Computed values

Q: What does LAK on r2SCAN geometries give for an O atom (neighbours Zn at 1.98 Å (which has 4 O), In at 2.08 Å (5 O), In at 2.13 Å (4 O), Ga at 2.32 Å (4 O); 2.23 Å from the defect) at an O vacancy (charge 0; the missing O was bonded to 1 In, 2 Ga and 1 Zn; nearest metals Ga at 1.5 Å, Ga at 1.7 Å, Zn at 2.2 Å, In at 2.4 Å and Ga at 3.5 Å) in InGaZnO4 (amorphous) (remark: such values missed their lab check; a learned potential made the glass)?
A: The ¹⁷O C_Q is 3.89 MHz and the asymmetry ηQ of the quadrupole coupling tensor is 0.44.

Task: estimate the LAK on r2SCAN geometries result for an O atom (bonded to 2 Ga and 1 Zn; 4.00 Å from the defect) at an O vacancy (charge +2; the missing O was bonded to 2 In and 2 Zn; nearest metals Zn at 1.7 Å, In at 2.6 Å, Ga at 3.0 Å, Zn at 3.1 Å and Zn at 3.2 Å) in amorphous InGaZnO_x (In/Ga/Zn molar ratio 1/1/2) (remark: such values missed their lab check; a learned potential made the glass; includes a lasting rearrangement of the glass).
Answer: ¹⁷O C_Q 5.23 MHz

Q: What does DFT-r2SCAN give for an O atom (bonded to 2 Ga and 1 Zn; 2.87 Å from the defect) at an O vacancy (charge 0; the missing O was bonded to 1 In and 2 Ga; nearest metals Ga at 1.4 Å, In at 1.7 Å, Ga at 2.9 Å, Zn at 3.3 Å and Ga at 3.4 Å) in amorphous InGaZnO_x (In/Ga/Zn molar ratio 1/2/1) (remark: such values missed their lab check; a learned potential made the glass)?
A: The ¹⁷O C_Q is 4.07 MHz and the asymmetry ηQ of the quadrupole coupling tensor is 0.35.

Task: estimate the LAK on r2SCAN geometries result for an O atom (bonded to 4 In; 3.17 Å from the defect) at interstitial H (charge +1; as a hydroxyl; nearest metals In at 2.5 Å, In at 2.6 Å, In at 2.8 Å, In at 2.9 Å and In at 2.9 Å) in amorphous In-Ga oxide (In:Ga = 3:1) (remark: such values missed their lab check; a learned potential made the glass).
Answer: ¹⁷O C_Q -0.97 MHz

Q: What does HSE06 on r2SCAN geometries give for an O atom (neighbours In at 2.08 Å (which has 5 O), In at 2.16 Å (6 O), In at 2.19 Å (6 O); 2.93 Å from the defect) at an O vacancy holding one H (charge -1; as H on metal; the missing O was bonded to 1 In and 2 Ga; nearest metals Ga at 1.8 Å, In at 2.1 Å, Ga at 2.7 Å, In at 3.2 Å and Zn at 3.3 Å) in amorphous InGaZnO_x (In/Ga/Zn molar ratio 2/1/1) (remark: such values missed their lab check; a learned potential made the glass; it may ionize in a larger cell; metals trap two of the electrons, and in HSE06 such forms are almost never as stable as charge +1; includes a lasting rearrangement of the glass; the sign means little, as η is near 1)?
A: The ¹⁷O C_Q is 5.76 MHz and the asymmetry ηQ of the quadrupole coupling tensor is 0.98.

Task: estimate the HSE06 on r2SCAN geometries result for an O atom (bonded to 2 In, 1 Ga and 1 Zn; 3.17 Å from the defect) at interstitial H (charge -1; as H on metal; nearest metals Zn at 1.6 Å, Zn at 1.7 Å, Ga at 2.8 Å, Zn at 3.3 Å and Ga at 3.3 Å) in amorphous InGaZnO_x (In/Ga/Zn molar ratio 2/1/2) (remark: such values missed their lab check; a learned potential made the glass; usually not the lowest form at this charge).
Answer: ¹⁷O C_Q -1.90 MHz

Task: estimate the r2SCAN with semicore states result for an O atom (bonded to 2 In, 1 Ga and 1 Zn at 2.04 to 2.22 Å) in amorphous In-Ga-Zn oxide (In:Ga:Zn = 4:1:1) (defect-free, quenched sample 4) (remark: such values missed their lab check; a learned potential made the glass).
Answer: ¹⁷O C_Q 3.12 MHz

Task: estimate the LAK on r2SCAN geometries result for an O atom (bonded to 4 In at 2.10 to 2.55 Å) in amorphous In-Ga-Zn oxide (In:Ga:Zn = 3:1:2) (defect-free, quenched sample 4) (remark: such values missed their lab check; a learned potential made the glass).
Answer: ¹⁷O C_Q 2.77 MHz

Task: estimate the HSE06 on r2SCAN geometries result for an O atom (bonded to 1 In, 1 Ga and 1 Zn; 3.04 Å from the defect) at an O vacancy (charge +2; the missing O was bonded to 1 In, 1 Ga and 1 Zn; nearest metals In at 2.2 Å, Zn at 2.3 Å, Ga at 2.8 Å, Zn at 3.1 Å and Zn at 3.4 Å) in amorphous In-Ga-Zn oxide (In:Ga:Zn = 1:1:4) (remark: such values missed their lab check; a learned potential made the glass).
Answer: ¹⁷O C_Q 4.77 MHz

Task: estimate the HSE06 on r2SCAN geometries result for an O atom (bonded to 2 In and 2 Zn; 2.92 Å from the defect) at interstitial H (charge +1; as a hydroxyl; nearest metals Zn at 2.4 Å, In at 2.5 Å, Zn at 2.6 Å, In at 2.6 Å and In at 2.7 Å) in In-Zn-O in the amorphous phase (In:Zn at. ratio 1:1) (remark: such values missed their lab check; a learned potential made the glass).
Answer: ¹⁷O C_Q 2.69 MHz

Q: What does HSE06 on r2SCAN geometries give for an O atom (bonded to 4 In; 3.12 Å from the defect) at interstitial H (charge +1; as a hydroxyl; nearest metals In at 2.6 Å, In at 2.6 Å, In at 2.6 Å, In at 3.1 Å and In at 3.5 Å) in amorphous In2O3 (remark: such values missed their lab check; a learned potential made the glass)?
A: The ¹⁷O C_Q is 2.92 MHz.

Q: What does HSE06 on r2SCAN geometries give for an O atom (bonded to 1 In and 3 Zn at 1.93 to 2.07 Å) in amorphous In-Zn oxide (In:Zn = 2:1) (defect-free, quenched sample 2) (remark: such values missed their lab check; a learned potential made the glass)?
A: The ¹⁷O C_Q is 2.73 MHz.